1. S/Ru(10-10) with 17.4 S atoms nm⁻² adsorbed on the originally clean surface, surface area of 0.92 nm² per cell: r²SCAN+rVV10 (remark: a rebuilt layer, which a real surface needn't reach; r2SCAN+rVV10's magnetism here may be an artefact) pre-modification mean Bader charge, lifted surface Ru bonded to 4 added S -0.04 e, average Bader atomic charge after the modification, for lifted surface Ru bonded to 4 of the added S 0.60 e, mean interatomic distance r(Ru–Ru) in the intact back bonds before the surface is modified, for a lifted surface Ru that goes on to bind 4 added S 2.675 Å, mean Ru–Ru back-bond length after modification (intact bonds, lifted surface Ru bound to 4 added S) 3.009 Å
2. AlN (P6_3mc, No. 186), brittle cleavage parallel to the (11-22) crystallographic plane, wurtzite, non-planar (corrugated) fracture plane whose faces interpenetrate by 0.31 Å, Al outermost on one face, N on the other: r2SCAN (remark: not checked against measurements; may depend on the slab's thickness; this cut was chosen for its relaxed work, and a flat one may break fewer bonds) rigid W_sep (both faces together, unrelaxed) 8.88 J m⁻², rigid separation energy per cut bond 2.91 eV
3. amorphous indium gallium zinc oxide with an atomic ratio of In:Ga:Zn = 1:3:2, Ga atom (bonded to 4 O; 2.67 Å from the defect) at interstitial H (charge +1; as a hydroxyl; nearest metals Ga at 2.4 Å, Zn at 2.6 Å, Ga at 2.7 Å, Ga at 2.9 Å and Zn at 3.0 Å): r2SCAN (remark: such values missed their lab check; a learned potential made the glass) ⁷¹Ga quadrupolar coupling constant C_Q 16.1 MHz, electric field gradient asymmetry parameter 0.08
4. α-cristobalite SiO2(101) with a single-silanol density of 4.9 nm⁻², reaction O-H* + SnI4 → O-SnI3* + HI (first ligand exchange), in-plane supercell area of 1.63 nm²: r²SCAN+rVV10 highest occupied level of the slab relative to the vacuum level before the reaction -8.31 eV, vacuum-referenced LUMO level of the slab prior to the reaction -1.60 eV, ε_HOMO of the product slab relative to the vacuum level after removal of any volatile product -7.14 eV, slab LUMO energy relative to vacuum after the reaction step (any gaseous product removed) -4.07 eV
5. atomic I adsorbed on Si-terminated TaSi2(10-12) precovered with 17.7 Ta per nm², 1.53 nm² cell: rev-vdW-DF2 (remark: this method missed its lab check on clean surfaces; the surface itself rearranges; the layer has a lower arrangement that the search missed) surface binding energy of the adsorbate, Eb (negative if bound) -4.22 eV
6. 180°-rotated stack of monolayer MgBr2 on monolayer HfSe2 with AbC CbA registry, stacking written from the bottom layer up, anion sites capitalized, lattice mismatch fully accommodated by strain: rev-vdW-DF2 (remark: not checked against measurements) electrostatic potential offset between vacuum plateaus (top minus bottom) 109.0 mV
7. layered hexagonal Zn0.67Mg0.33O, held flat, with Y substituted on 12.5% of cation sites and 6.25% of cation sites left vacant for charge compensation, zero pressure, one Zn23Mg16Y6O48 SQS: HSE06 on r²SCAN+rVV10 geometries (remark: not checked against measurements) ΔE vs. wurtzite (B4) 21.1 meV per formula unit
8. gaseous ZrPh(OMe)3, name: trimethoxo(phenyl)zirconium: ωB97M-V//ωB97X-D3(BJ) (remark: the ion is at best metastable) Zr 4d character of the excess-electron orbital in the relaxed anion 64 %, Zr 5s character of the excess-electron orbital in the relaxed anion 22 %, C 2p character of the excess-electron orbital in the relaxed anion 6 %, RMS radius of the excess-electron orbital in the relaxed anion 2.1 Å
9. Nb (Im-3m, No. 229), Zn_Nb: RPBE on r²SCAN geometries (remark: not checked against measurements) E_sol(Zn) vs. bulk Zn 0.05 eV
10. adsorbate-free Cu(111), C atom (bonded to 3 H and O) of intact adsorbed OCH3, coverage 1.14 × 10¹⁴ cm⁻²: r²SCAN on r²SCAN+rVV10 geometries Bader charge on C in the ground state 0.46 e, C Bader charge (core-hole state, incl. hole charge) -0.58 e, core-hole-induced increase in the adsorbate's Bader electron count (overestimates CT) 0.40
11. surface reaction CH3CH2OH* → CH3CH2O* + H* over Mo(110) in the presence of 2.3 adsorbed acac groups per nm², 1.75 nm² cell, acac: acetylacetonate: RPBE//rev-vdW-DF2 (remark: the layer has a lower arrangement that the search missed; the barrier may be too high, as the path starts above the reactants' lowest state) activation barrier for the back reaction starting from separately adsorbed products 1.82 eV
12. HfO2 (Pca21), In on Hf's site, net spin 0 μB at charge -1 and 1 μB at charge -2: HISS (remark: one charge is never the lowest (negative U)) configuration coordinate displacement ΔQ for the -1/-2 transition 2.42 amu^½ Å, ΔR_max between charge states -1 and -2 0.29 Å